Computed values

compound, symmetry, case, functional, remark, total spin moment per cell [Bohr magnetons], maximum local spin moment [Bohr magnetons]
Cu2ZnSnS4, I-4, "neutral Zn vacancy, 32-atom cell", DFT (PBE), "doubtful: the moment doesn't fit the electron count, so bands are partly filled on this k-mesh", 0.523, 0.042